Simulation summary

Q: What does RPBE-D3//r2SCAN+rVV10 give for SiF2 adsorbed on a free monolayer of MoS2 (coverage 0.72 per nm², intact) (remark: not checked against measurements)?
A: The adsorption energy, defined as E(adsorbate/surface) − E(surface) − E(free adsorbate) is -0.36 eV.

Task: estimate the rev-vdW-DF2 result for H2 adsorbed on Rh(111) precovered with 9.9 CO per nm² (1.01 nm² cell) (remark: this method missed its lab check on clean surfaces).
Answer: energy of adsorption (negative = exothermic) -0.14 eV